formula & symmetry & method & result \\
\hline
(101)-oriented monoclinic Hg$_2$BeTe$_3$ surface & Cc & r²SCAN & surface energy 0.2 J/m² \\
monoclinic calcium indium oxide (CaIn$_2$O$_4$) & P2$_1$/c & r2SCANh, of the electrons alone, at long wavelengths & birefringence 0.039; refractive index (RI) 1.980 \\
(110)-oriented tetragonal Sc$_3$TiPd$_4$ surface & P4/mmm & r²SCAN & surface energy 1.3 J/m² \\
monoclinic Ba$_2$Pb$_3$O$_8$ & C2/m & full matrix elements in PBEsol, on HSE06's bands & electron mobility μ$_e$ (full matrix elements) 87 cm²/(V s) \\